DFT results

| compound | space group | case | theory | remark | principal value of the isotropic elastic dipole tensor, P, for q = +1 and EF = E_VBM (positive = expansive) [eV] |
|---|---|---|---|---|---|
| zinc-blende InP | F-43m | substitutional Bi impurity at the In site (Bi_In), charge-state-specific ground-state geometry | DFT (r2SCAN) | - | 5.8 |
| sphalerite (ZnS) | - | substitutional Pb impurity at the Zn site (Pb_Zn), charge-state-specific ground-state geometry | DD-r2SCAN | not checked against measurements | 11.0 |